Simulation summary

Task: estimate the transition-state theory on optB88-vdW//r2SCAN+rVV10 result for MoF6 adsorbed on aminated m-HfO2(001) (3.8 μ-NH2 and 3.8 μ-OH per nm²) (1.06 nm² cell) (remark: not checked against measurements; includes a surface proton's move; the slab has a lower form).
Answer: activation energy of non-dissociative desorption at 250 °C (Arrhenius) 1.04 eV, log10 of the first-order rate constant for molecular desorption in s⁻¹ at 150 °C 5.4, log10 of the first-order rate constant for molecular desorption in s⁻¹ at 250 °C 7.8, log10 of the first-order rate constant for molecular desorption in s⁻¹ at 350 °C 9.4 and log10 of the first-order rate constant for molecular desorption in s⁻¹ at 450 °C 10.5

Q: What does transition-state theory on ωB97M-V//r2SCAN+rVV10 give for HfCl4 adsorbed on a full inhibitor layer of (dimethylamino)dimethyl(octyl)silane (bound by SiMe2(nOct)(NMe2) + H* → SiC10H23* + C2H7N; 2.8 per nm²), less one molecule per cell, on amorphous SiO2 film surface with an areal OH density of 4.1/nm² (1.45 nm² cell) (remark: not checked against measurements; one patch of a glass that a learned potential made; the reference layer relaxed to a lower form; the slab has a lower form; with estimated vibrations)?
A: The activation energy of non-dissociative desorption at 250 °C (Arrhenius) is 1.06 eV, the log10 of the first-order rate constant for molecular desorption in s⁻¹ at 150 °C is 4.8, the log10 of the first-order rate constant for molecular desorption in s⁻¹ at 250 °C is 7.3 and the log10 of the first-order rate constant for molecular desorption in s⁻¹ at 350 °C is 8.9.